Calculated properties

r²SCAN predicts that Pd2Ag3Au [Cmmm] has a shortest Pd–Ag bond length of 2.82 Å and a shortest Ag–Au bond length of 2.85 Å.
r²SCAN+rVV10 predicts that HfCu2BaSe4 [I222] has a shortest Cu–Se bond length of 2.30 Å, a shortest Hf–Se bond length of 2.52 Å and a shortest Ba–Se bond length of 3.37 Å.
r²SCAN predicts that Rh2Sc5 [C2/c] has a shortest Sc–Rh bond length of 2.57 Å.
r²SCAN predicts that IrZr3N [Cmcm] has a shortest Zr–N bond length of 2.29 Å and a shortest Zr–Ir bond length of 2.74 Å.
r²SCAN gives Al8Ag [I4/mmm] a shortest Ag–Al bond length of 2.83 Å and a smallest aluminum–aluminum separation d_min of 2.83 Å.
r²SCAN+rVV10 predicts that Na3Sr3BiSb2 [P-62m] has a shortest Na–Bi bond length of 3.16 Å, a shortest Na–Sb bond length of 3.18 Å and a shortest Sr–Sb bond length of 3.47 Å.
r²SCAN gives Rh2NiLu3 [P4/mmm] a shortest Lu–Ni bond length of 2.85 Å and a shortest Lu–Rh bond length of 2.88 Å.
r²SCAN+rVV10 predicts that AcTeF [P6_3/mmc] has a shortest Ac–F bond length of 2.56 Å and a shortest Ac–Te bond length of 3.45 Å.